Calculated properties

Compound	Case	Functional	Remark	Lowest-formation-energy charge state with the Fermi level at the valence band edge of 4H-SiC [e]	Equilibrium defect charge with EF aligned to the bottom of the conduction band of 4H-SiC [e]
interstitial H near the interface between nitrided SiO2 and the (11-20) face of 4H-SiC	depth of 2.3 Å in amorphous SiO2 from interface 1, 1 N neighbor(s) in charge state +1, 1 Si neighbor(s) in charge state -1	TASK	one site in one model; shallow levels aren't counted; its depth differs with its charge	1	-1